We ran HSE on Co2Ni3Al2 (C2/m) (remark: doubtful: the cells may be in different spin or electronic states, so their differences needn't come from the stated change) and found that its net magnetic moment μ is 0.66 μB per atom.
When the (100) surface of TiCo5 (Cmmm, No. 65) (7.0 Å thick film) is calculated with BEEF-vdW (remark: doubtful), the net magnetic moment μ is 1.06 μB per atom.
When CoNi3Cu2 (Pmn2_1, No. 31) is calculated with GGA-PBEsol, the net magnetic moment μ is 0.51 μB per atom.
In experiments on CoS2 (Pa-3), the saturation moment per atom is 0.28 μB (ground state). We ran r²SCAN on CoS2 (Pa-3) and found that its net magnetic moment μ is 0.33 μB per atom.
We ran HSE on the (110) surface of Ba2PoMnO6 (Fm-3m) (8.7 Å film) (remark: not the ground state) and found that its net magnetic moment μ is 0.30 μB per atom.
We ran r²SCAN+rVV10 on the (0001) surface of Mn3N2 (R-3c, No. 167) (9.1 Å thick film) and found that its net magnetic moment μ is 1.67 μB per atom.
When the (110) surface of Fe3Al5 (P4/mmm) (6.2 Å film) is calculated with r²SCAN (remark: doubtful), the net magnetic moment μ is 0.59 μB per atom.
We ran vdW-DF-cx on the (111) surface of MnIr3 (Pm-3m, No. 221) (8.7 Å thick film) and found that its net magnetic moment μ is 0.62 μB per atom.
When a (110)-oriented film of MnRhTe (roughly 11 angstroms thick, using the ordered phase's crystallographic axes) is calculated with HSE, the net magnetic moment μ is 1.37 μB per atom.
We ran HSE on VCu8 (I4/mmm, No. 139) (remark: not the ground state) and found that its net magnetic moment μ is 0.34 μB per atom.
When BaCuCrAs2 (I-4m2, No. 119) is calculated with WC, the net magnetic moment μ is 0.60 μB per atom.
When the (100) surface of RuCo2Ni3Al6 (P2/m) (6.0 Å film) is calculated with GGA-PBEsol, the net magnetic moment μ is 0.00 μB per atom.
We ran r²SCAN on Fe6GaGe (Amm2) and found that its net magnetic moment μ is 1.82 μB per atom.
When RhMn3Te8 (R-3m, No. 166) is calculated with HSE, the net magnetic moment μ is 0.73 μB per atom.
When a (010)-oriented film of IrRhAl4 (~7 Å thick, indexed on the ordered crystal's axes, outermost Al replaced by Ni) is calculated with GGA-PBEsol, the net magnetic moment μ is 0.15 μB per atom.
When V2Ti2O7 (P-1, No. 2) is calculated with SCAN+rVV10, the net magnetic moment μ is 0.36 μB per atom.